Calculated properties

Q: What does DD-PBE0 on HSE06 geometries give for the complex formed by a substitutional nitrogen impurity at the oxygen site and a substitutional lithium impurity at the magnesium site in MgO (space group Fm-3m) (charge +3, spin 1/2, about Cs symmetry, nucleus: Mg with 6 O at 1.97 to 2.15 Å and 1 N at 2.46 Å, 2.46 Å from the atom with the most spin)?
A: The magnesium-25 quadrupole coupling constant eQV_zz/h is 2.64 MHz and the integrated spin magnetization in the atom's Voronoi volume is 0.003 electrons.